First-principles data

Calculations on the gas-phase DEA channel Si(SiH3)F2 + e⁻ → SiF2 + SiH3⁻ with r2SCAN-D4//ωB97X-D3(BJ) (remark: not checked against measurements) yield a thermochemical threshold energy at 0 K of 0.11 eV.
Calculations on the gas-phase dissociative electron attachment e⁻ + SnCl3(OPh) → SnCl2(OPh) + Cl⁻ with B2GP-PLYP-D3(BJ)//ωB97X-D3(BJ) (remark: not checked against measurements; spin-contaminated) yield a thermochemical threshold energy at 0 K of -0.13 eV.
Calculations on dissociative electron attachment to gas-phase TeHBr yielding TeH⁻ + Br with PBE0-D3(BJ)//ωB97X-D3(BJ) (remark: not checked against measurements) yield a thermochemical threshold energy at 0 K of 0.11 eV.
With ωB97M-V//ωB97X-D3(BJ), we obtain for the gas-phase ion-pair formation e⁻ + BMe2(NCO) → BMe(NCO)⁺ + CH3⁻ + e⁻ (remark: not checked against measurements) a thermochemical threshold energy at 0 K of 10.48 eV.